{"compound": "fluorinated α-Al₂O₃(11̄02) (8.2 nm⁻² terminal F, 8.2 nm⁻² bridging F)", "system": "etch step *AlF + HF(g) → *AlF-F + H (on 1 O), where F is shared with Al and Al (HF splitting its H-F bond), at a site with one Al that starts bonded to O at 1.83, O at 1.85, O at 1.88, O at 1.94, O at 2.00 and F at 1.93 Å, 1.22 nm² cell", "method": "rev-vdW-DF2//r2SCAN+rVV10", "remark": "not checked against measurements; other bonds change too; the surface is metastable, as it has a lower form", "product energy minus the sum of the isolated reactant energies [eV]": 0.62}
{"compound": "glassy In₂O₃", "system": "O atom (of a hydroxyl; neighbours In at 2.19 Å (which has 6 O), In at 2.32 Å (6 O), In at 2.43 Å (7 O); H at 0.976 Å; 0.98 Å from the defect) at interstitial H (charge +1; as a hydroxyl; nearest metals In at 2.4 Å, In at 2.7 Å, In at 2.7 Å, In at 2.8 Å and In at 2.8 Å)", "method": "r2SCAN ΔSCF", "remark": "a learned potential made the glass; without the cell's charged background, about 0.2 eV higher per unit of positive charge", "ΔEB(O 1s) with respect to the pristine-film O average [eV]": 1.38}
{"compound": "4H-silicon carbide", "system": "complex of a vanadium substitutional on Si and a Mg substitutional on Si, 4H polytype, charge -2, spin 1/2, on the quasi-cubic site of Si and the quasi-cubic site of Si, about C1 symmetry, nucleus: Si with 4 C at 1.82 to 1.90 Å, 3.05 Å from the atom with the most spin", "method": "DD-PBE0 on HSE06 geometries", "remark": "the isotropic part lacks core polarization", "²⁹Si Fermi contact term [MHz]": -31.0, "b(²⁹Si) (A∥ = a + 2b) [MHz]": -1.34}
{"compound": "aniline adsorbed on GaN(10-10), with one NH2 on each top Ga and one H on each top N", "system": "coverage 1.01 per nm², intact", "method": "r2SCAN+rVV10", "net Bader charge of the adsorbate [e]": -0.03, "change in vacuum level on adsorption [eV]": 0.17}
{"compound": "cubic CoSi₂ (cobalt disilicide)", "space_group": "Fm3̄m", "system": "(111) cleavage with Ir replacing Co atoms at the fracture plane, fluorite-type structure, 2.05 Ir per nm² or 1 per 4 primitive cells of the plane, neutral cell, cut between atomic planes 1.53 Å apart, with Si outermost on both sides", "method": "r2SCAN", "cohesive stress at a rigid separation of 2.2 Å [GPa]": 1.99}
{"compound": "amorphous In-Ga-Zn-O (In:Ga:Zn = 1:2:1)", "system": "In atom (neighbours O at 2.11, 2.11, 2.12, 2.14, 2.20 and 2.38 Å; nearest metal Zn at 3.03 Å), defect-free, quenched sample 7", "method": "r2SCAN ΔSCF", "remark": "not checked against measurements; a learned potential made the glass", "ΔEB(In 3d) with respect to the pristine-film In average [eV]": -0.38}
{"compound": "Cl diffusion along the Σ13 (431)[-111] symmetric tilt grain boundary in fcc Cu", "method": "RPBE", "remark": "the same calculation in r2SCAN missed its lab check; may depend on the cell's width", "change in diffusion activation energy from bulk to boundary (direction of lowest activation energy) [eV]": -0.14, "activation energy of the triple product sδD_gb minus that of bulk diffusion (easiest direction) [eV]": -1.23}
{"compound": "gas-phase reaction [V(iPr)4]2 → 2 V(iPr)4", "method": "ωB97M-V//PBE0-D3(BJ)", "remark": "not checked against measurements; spin-contaminated; a ground state's spin is unsure; the dimer is a loose pair", "free energy change ΔG for the reaction at 298 K, 1 bar [kJ/mol]": -34}
{"compound": "H₃PO₄-assisted hydrolysis of the Si–O bond in Si(CH₃)₂F-OSiH₃ (a low-k organosilicate cluster model) in aqueous solution", "system": "3 further explicit waters, etchant at 1 mol/L, associative path", "method": "ωB97M-V/SMD//B3LYP-D4", "remark": "this method missed its lab check", "reactant complex (RC) electronic energy relative to infinitely separated reactants [kJ/mol]": -30.8, "electronic energy of the first saddle point (Si–O bond formation) measured from the separated reactants [kJ/mol]": -1.2, "relative electronic energy of the adduct intermediate (separated reactants set to zero) [kJ/mol]": -1.6, "TS2 electronic energy referenced to the free reactants (Si-O bond-breaking step involving 2 H transfers) [kJ/mol]": 33.1, "product complex (PC) electronic energy relative to infinitely separated reactants [kJ/mol]": -22.5}
{"compound": "bulk MnCl2", "space_group": "R-3m", "system": "etch reaction MnCl2(s) + C2H6(g) → MnCl(C2H5)(g) + HCl(g)", "method": "r2SCAN+rVV10", "ΔE_rxn per atom removed (overall reaction) [eV]": 4.50}
{"compound": "cation–anion codoped Pca2₁ ZrO₂ (Y on 6.25% of cation sites, Cl on 3.12% of anion sites)", "system": "stress-free, one quasi-random Zr30Y2O62Cl2 cell, single domain, axis 1 the long one and 3 along the polarization as counted from fluorite", "method": "LDA", "remark": "not checked against measurements", "stiffness tensor element c44 [GPa]": 80, "stiffness tensor element c55 [GPa]": 89, "stiffness tensor element c66 [GPa]": 119}
{"compound": "HfZrO₄ (HZO)", "space_group": "Pc", "system": "complex of an Y substitutional on Hf and a Ti substitutional on Hf (Y(Hf)–Ti(Hf)), polar orthorhombic phase, Hf and Zr in alternate (001) planes, charge 0, spin 1/2, about C1 symmetry, nucleus: Ti with 7 O at 1.87 to 2.35 Å, part of the defect, 2.14 Å from the atom with the most spin", "method": "DD-PBE0 on HSE06 geometries", "remark": "transition-metal guests' couplings missed their lab check; a lower, rearranged state exists; the orbital term is left out, and may be large", "A_dip(⁴⁷Ti) (A∥ = A_iso + 2A_dip) [MHz]": -0.22}
{"compound": "YAG (YAG)", "space_group": "Ia3̄d", "system": "Ca substitutional on Y (Ca(Y))", "method": "r2SCAN", "Bader charge of the Ca atom in charge state -1 [e]": 1.59}
{"compound": "bond cleavage in Si₃H₈* giving SiH₃SiHSiH₃* + H* on Si-terminated C54-TiSi₂(111) after preadsorption of 8.8 Br atoms nm⁻²", "system": "1.36 nm² cell", "method": "rev-vdW-DF2", "remark": "this method missed its lab check on clean surfaces' barriers; the layer has a lower arrangement that the search missed; the surface itself rearranges; counts from the reactant's rearranged layer; the top may be too high, as its layer is in a higher form than the reactant's; the search may have missed a lower arrangement of the layer; may include a further rebuilding of the surface; the layer is metastable", "apparent activation barrier, referenced to the gas-phase reactant [eV]": 1.66}
{"compound": "substitutional Nb impurity at a lattice site 2.3 Å beneath the (111) surface of Pd", "method": "rev-vdW-DF2", "remark": "this method missed its lab check on pure metals", "substitution energy of Nb for Pd relative to bulk Nb and bulk Pd [eV]": -3.16, "segregation energy E_seg with respect to the same type of site at a depth of 4.5 Å (negative if this site is favoured) [eV]": -0.28}
{"compound": "reaction Ir(MeCp)(cod)* → Ir(cod)* + (MeCp)* on Ir(111) precovered with 3.7 NH per nm²", "system": "1.61 nm² cell, cod: 1,5-cyclooctadiene", "method": "r2SCAN+rVV10//rev-vdW-DF2", "remark": "the same calculation in rev-vdW-DF2 missed its lab check on clean surfaces' barriers; the layer has a lower arrangement that the search missed; the barrier may be too high, as the path starts above the reactants' lowest state; the search may have missed a lower arrangement of the layer; the saddle is mainly another motion than the bond's breaking; it binds differently on the clean surface; the clean surface's value is doubtful", "transition-state energy relative to that on the clean surface, both referenced to the gas phase [eV]": 0.90}
{"compound": "cubic NiAl (nickel monoaluminide)", "space_group": "Pm3̄m", "system": "vacancy-mediated migration of Re, on Al's site, paired with a vacancy of Al", "method": "r2SCAN", "remark": "this method missed its lab check; an upper bound", "activation energy for diffusion with a frozen-in vacancy concentration [eV]": 1.97}
{"compound": "an O vacancy with added 2 H near the interface of amorphous SiO2 on amorphous InGaZnO4", "system": "5.6 Å into the amorphous SiO2 from interface 1", "method": "HISS", "remark": "one site in one model; includes a wider rearrangement of the stack; an unsure charge correction; the passivant doesn't stay bonded at the defect; not checked against measurements", "binding energy of 2 H relative to free atoms (positive = bound), with the Fermi level at the valence band maximum of amorphous InGaZnO₄ [eV]": 10.47, "binding energy of 2 H relative to free atoms (positive = bound), with the Fermi level at midgap of amorphous InGaZnO₄ [eV]": 6.91}
{"compound": "COOH adsorbed on Mo(110) precovered with 1.7 C6H6 per nm²", "system": "1.75 nm² cell", "method": "rev-vdW-DF2", "remark": "this method missed its lab check on clean surfaces; the clean surface's cell may differ in width", "shift in adsorption energy vs. the clean surface (positive if weaker) [eV]": -0.05}
{"compound": "amorphous In-Ga mixed oxide with a molar In-to-Ga ratio of 1:2", "system": "Ga atom (bonded to 4 O; 3.76 Å from the defect) at interstitial H (charge +1; as a hydroxyl; nearest metals Ga at 2.4 Å, In at 2.8 Å, Ga at 2.8 Å, In at 3.0 Å and Ga at 3.1 Å)", "method": "r2SCAN", "remark": "not checked against measurements; a learned potential made the glass; without the cell's charged background, about 0.2 eV higher per unit of positive charge; with the core hole its sign may differ", "initial-state gallium 1s core-electron binding energy minus its mean value in the film without defects [eV]": 0.42, "initial-state contribution to the Ga 1s binding energy shift, referenced to the same atom with no defect present [eV]": 0.01}
{"compound": "alpha-quartz silica", "space_group": "P3₂21", "system": "complex of a F substitutional on O and a C substitutional on O (F(O)–C(O)), net spin 1 μB at charge 0 and 0 μB at charge -1", "method": "DD-r2SCAN", "mass-weighted displacement ΔQ between charge states 0 and -1 [amu^½ Å]": 1.61, "largest atomic displacement between the 0 and -1 charge states [Å]": 0.10}
{"compound": "orthorhombic Hf₀.₅Zr₀.₅O₂ MIM structure (W(001) electrodes, O excess of 6.0 atoms/nm²)", "system": "O atom (bonded to 1 W at 2.00 Å and 2 Zr at 2.09 to 2.12 Å; 3.4 Å from the defect's centre; 2.1 Å into the orthorhombic Hf0.5Zr0.5O2 from the electrode's outer plane that the polarization points towards) at C on O's site (in the electrode's outer plane that the polarization points towards) in a stack", "method": "r2SCAN ΔSCF", "remark": "atoms' shifts narrowly missed their lab check; one small model of the interface; the stack has a lower, rebuilt form; atoms move off their sites; the shift's zero is unsure by a few tenths of an eV", "O 1s CLS referenced to the mean line 3 to 5.5 Å from the electrode in the orthorhombic Hf₀.₅Zr₀.₅O₂ without the defect [eV]": 0.04}
{"compound": "monoclinic zirconia", "space_group": "P2₁/c", "system": "Bi substitutional on Zr (Bi(Zr)), charge 0, spin 1/2, about C1 symmetry, nucleus: O with 3 Zr at 2.16 to 2.27 Å and 1 Bi at 2.28 Å, 2.28 Å from the atom with the most spin", "method": "PBEsol on HSE06 geometries", "remark": "this charge is never the stable one", "a_iso(¹⁷O) [MHz]": -17.3, "¹⁷O dipolar hyperfine coupling T (A∥ = a_iso + 2T) [MHz]": -13.8, "¹⁷O NQCC [MHz]": -1.94, "net spin within the atom's Voronoi cell [electrons]": 0.091}
{"compound": "cubic ZrN (zirconium nitride)", "space_group": "Fm3̄m", "system": "migration of the Br interstitial, at rest Br takes a site of N and pushes that atom out", "method": "RPBE + harmonic transition-state theory on rescaled r2SCAN geometries and vibrations", "remark": "not checked against measurements; the small cell strains the interstitial, raising its energy; the small cell strains the saddle, raising its energy; most of the impurity would be trapped at vacancies, so a measured diffusivity would be lower", "log10 of the diffusion coefficient in m²/s at 100 °C": -40.6, "log10 of the diffusion coefficient in m²/s at 400 °C": -25.7, "log10 of the diffusion coefficient in m²/s at 800 °C": -18.8, "activation energy for diffusion from the Arrhenius slope at 400 °C [eV]": 2.47, "log₁₀[D₀/(m² s⁻¹)] at 400 °C": -7.2}
{"compound": "β-gallium oxide", "system": "complex of a Hf substitutional on Ga and a Be substitutional on Ga (Hf(Ga)–Be(Ga)), charge +1, spin 1/2, on the Ga site with 4 O at a mean 1.84 Å and the Ga site with 6 O at a mean 2.00 Å, about C1 symmetry, nucleus: Hf with 6 O at 2.02 to 2.13 Å, part of the defect, 4.68 Å from the atom with the most spin", "method": "PBEsol on HSE06 geometries", "remark": "the isotropic part lacks core polarization", "A_iso(¹⁷⁷Hf) [MHz]": 0.04, "¹⁷⁷Hf dipolar HFC A_dip (A∥ = A_iso + 2A_dip) [MHz]": 0.03}
{"compound": "gas-phase dissociative electron attachment e⁻ + La(NH2)(NMe2)2 → La(NMe2)2 + NH2⁻", "method": "PBE0-D3(BJ)//ωB97X-D3(BJ)", "remark": "not checked against measurements", "reaction threshold energy from thermochemistry at 0 K [eV]": 3.30}
{"compound": "Y₂Si₂O₇ with an amorphous structure", "system": "one triplet O2 molecule, at one cell's lowest site, centred 2.4 Å from the nearest atom of the undisturbed glass, closest contact O to Y 2.65 Å", "method": "rev-vdW-DF2 on r2SCAN+rVV10 geometries", "remark": "not checked against measurements; a learned potential made the glass; the search can miss sites where the gas takes an electron or reacts", "solution energy (relative to the free gas, negative if bound) [eV]": 0.13}
{"compound": "ZnInGaO4", "space_group": "R3m", "system": "Co on Ga's site, ordered model, neutral, 2 unpaired electrons", "method": "r2SCAN + T-matrix", "remark": "not checked against measurements; leaves out scattering by the defect's spin or reorientation; the real, disordered material conducts heat much less well", "minimum resonant phonon-scattering frequency, sharp or broad, from the phase shifts δ(ω) [THz]": 4.9}
{"compound": "H-terminated Si₀.₅Ge₀.₅(100)-(2×1) with one H per dimer atom", "system": "etch step (*Ge)2(*SiH)Ge• + IF5(g) → (*Ge)2(*SiH)GeF + IF4(g) (the dangling bond taking F from IF5), 1.22 nm² cell", "method": "rev-vdW-DF2//r2SCAN+rVV10", "remark": "r2SCAN+rVV10 missed its lab check on barriers; a barrierless path may exist; one random arrangement of the alloy; semilocal DFT tends to lower or remove radicals' barriers", "activation energy Ea with respect to the adsorbed reactant state [eV]": -0.03, "transition-state energy relative to the separated reactants [eV]": -0.36}
{"compound": "the gas-phase protolysis AlH(CH3)2 + PH3 → AlH(CH3)(PH2) + CH4", "method": "CCSD(T)//ωB97X-D3(BJ)", "remark": "the same calculation in ωB97M-V missed its lab check on activation energies", "Δ‡H at 298 K (singlet PES, referenced to separated reactants) [kJ/mol]": 91.1}
{"compound": "monoclinic hafnium oxide", "system": "complex of a F interstitial and a Ti substitutional on Hf (Fᵢ–Ti(Hf)), charge -2, spin 1/2, about C1 symmetry, nucleus: Hf with 7 O at 2.02 to 2.27 Å, 3.34 Å from the atom with the most spin", "method": "PBEsol on HSE06 geometries", "net spin within the atom's Voronoi cell [electrons]": 0.005}
{"compound": "5-layer stack of InSe in AbbA BccB AbbA CaaC AbbA stacking", "system": "sites lettered from the bottom, anions in capitals", "method": "r2SCAN+rVV10", "vdW gap d_vdW between layers 1 and 2 from the bottom (atomic plane to atomic plane) [Å]": 3.122, "vdW gap d_vdW between layers 2 and 3 from the bottom (atomic plane to atomic plane) [Å]": 3.113, "vdW gap d_vdW between layers 3 and 4 from the bottom (atomic plane to atomic plane) [Å]": 3.114, "vdW gap d_vdW between layers 4 and 5 from the bottom (atomic plane to atomic plane) [Å]": 3.125}